Calculated properties

| compound | case | theory | magnetisation integrated within the As's atomic spheres at t = 123.11 fs [μ_B] | magnetisation integrated within the As's atomic spheres at t = 159.6 fs [μ_B] | magnetisation integrated within the As's atomic spheres at t = 194.37 fs [μ_B] |
|---|---|---|---|---|---|
| bare GaAs(110) | recoil ejection of As from the surface, kick 25° from the outward normal at a random open azimuth to the As atom, which has 3 As-Ga bonds to the surface and is outermost, 1.35 nm² cell at 0 K, one trajectory after a recoil of 9.215 eV | r2SCAN molecular dynamics | 1.12 | 1.23 | 1.26 |